Simulation summary

Y2CN2O2 [P-3m1], (11-20) surface, 9.2 Å film
functional: r²SCAN+rVV10
computed smallest direct gap: 3.468 eV

Cd2 Hg1 O3(11$\bar{2}$0) [R$\bar{3}$m], 6.8 Å thick
functional: HISS+SOC
computed smallest direct gap: 2.632 eV

ordered CdS$_{0.4}$Se$_{0.6}$ [I$\bar{4}$m2]
functional: SCAN+rVV10
computed smallest direct gap: 1.019 eV

HfS2Cl2 [C2/m]
functional: HSE06+D3
computed smallest direct gap: 2.643 eV